First-principles data

At the r²SCAN+rVV10 level, Co1 Cs1 S3 Tm1 in No. 63 shows a B_0 of 36 GPa.